Computed values

crystal & symmetry & system & method & ΔE vs. the undeformed cell [meV per atom] & uniaxial stress (tension positive) [GPa] \\
\hline
Al$_2$NP & P$\bar{4}$m2 & -2.4% uniaxial strain along [100], other dimensions held & r2SCAN & 6.464 & -5.997 \\